chalcopyrite BeSnP$_{2}$, Sn$_{P}$ center / HSE06 / (+/0) level relative to the valence band maximum 0.37 eV / (+/0) level's depth below the conduction band minimum 1.27 eV / (0/-) level relative to the valence band maximum 0.88 eV / (0/-) level's depth below the conduction band minimum 0.76 eV